Simulation summary

α-cristobalite SiO₂(101) with 4.9 single Si-OH groups per nm², reaction O-Cu(hfac)* + H2 → O-CuH* + Hhfac (co-reactant's ligand exchange; following O-H* + Cu(hfac)2 → O-Cu(hfac)* + Hhfac; the grafted Cu is bonded to one O of the surface), 1.63 nm² cell
functional: r2SCAN+rVV10
Cu-H internuclear distance across the new bond in the optimized product structure: 1.48 Å